Computed values

compound; system; functional; remark; result
(0001)-oriented β-Si3N4 with 6.0 NH2 and 6.0 NH surface species per nm²; band of the scissor of NH2 bonded to Si (2 modes per cell) at the reacting site after the step N-H* + SiPh(OMe)3 → N-SiPh(OMe)2* + MeOH, computational cell 1.5 nm² in area; rev-vdW-DF2; "not checked against measurements; the product may have lower forms"; out-of-plane IR intensity per cell 25 km/mol
α-cristobalite SiO2(101) with 4.9 single silanols per nm²; band of the antisymmetric C-H stretch of CH3 bonded to C (2 modes per cell) at the reacting site after the step O-H* + Hf(MeCp)2Me(OMe) → O-Hf(MeCp)Me(OMe)* + MeCpH, 1.6 nm² cell; GGA-PBEsol; "not checked against measurements; the product may have lower forms; rough, from few k-points"; in-plane IR intensity per cell (x + y) 11 km/mol